Simulation summary

Ti2MoZn (P4/mmm)
functional: r²SCAN+rVV10
volumetric mass density: 6.88 g/cm3
energy relative to competing phases: -13 meV/atom
atomisation energy per atom: 4.59 eV per atom
density of states at the Fermi level: 0.92 per eV per atom

AsHS₂ (Pna2₁), (100) face
functional: PBEsol
surface energy σ: 0.1 J m-2

hexagonal perovskite Ba₅Nb₄O₁₅, (0001) face
functional: r2SCAN
E_vac − E_VBM: 5.1 eV

La₂NF (R3̄m)
functional: r2SCAN
elastic shear modulus: 48 GPa
Young modulus: 123 GPa

MnFe4 (Fmmm), (111) surface
functional: r2SCAN
surface energy σ: 2.3 J m-2

Hf₂Sn (P6₃/mmc), (213̄0) face
functional: r2SCAN
surface energy σ: 1.5 J m-2

Mo₃B₄ (Immm)
functional: r2SCAN
ΔEf: -0.4 eV per atom

PbMg₂O₄ (Fd3̄m)
functional: r2SCAN
mean atomic volume: 12 A^3/atom

LaIrO₄ (P2₁/c)
functional: r2SCAN
volumetric mass density: 8.24 g/cm3
energy relative to competing phases: 37 meV/atom
atomisation energy per atom: 5.79 eV per atom
density of states at the Fermi level: 0.25 per eV per atom

Cs₂Ag₂HfS₄ (C222)
functional: r²SCAN+rVV10
computed band gap Eg: 2.5 eV

Ta2Ni3Si (P63/mmc), (10-12) surface
functional: r2SCAN
work function Φ: 4.1 eV

TbCuOSe (P4/nmm)
functional: HSE06
remark: 4f levels left out
computed band gap Eg: 2.4 eV

Ga₄Te₃ (Pnnm)
functional: r²SCAN+rVV10
magnetization M: 0.0 μB/atom

2H-niobium disulphide
functional: rev-vdW-DF2
ΔEf: -1.1 eV per atom
measured: NbS2 (phase not stated): formation enthalpy = -356 kJ/mol (298.15 K)

Hf₃SiC (Cmcm)
functional: r2SCAN
bulk modulus B: 172 GPa

Li3Ni5O10 (P1), temperature: 300, grain: 50
functional: Boltzmann equation in PET-OMat, on a structure that the potential relaxed and DFT didn't
remark: without scattering by spins
average κL at 300 K (MLIP, BTE): 4.77 W m-1 K-1
lattice thermal conductivity (LTC) along the highest-LTC direction, MLFF-based BTE, 300 K: 6.59 W m-1 K-1
lowest principal lattice thermal conductivity (LTC) at 300 K from a phonon BTE calculation with a machine learning potential (MLP): 2.18 W m-1 K-1
κL anisotropy (max/min) at 300 K from the phonon BTE with an ML potential: 3.03
mean phonon thermal conductivity κph at 300 K for isotopically pure material (Boltzmann transport, machine-learned force field): 4.80 W m-1 K-1
κL along a at 300 K (MLIP, BTE): 5.97 W m-1 K-1